compound, space group, case, method, linear-response Curie temperature T_C [K]
MnMo7, Im-3m, transition: Curie, "PBE linear response, Monte Carlo", 339
AlCo3MnV, P3m1, transition: Curie, "PBE linear response, Monte Carlo", 764
Rh2FeAl, Fm-3m, transition: Curie, "PBE linear response, Monte Carlo", 583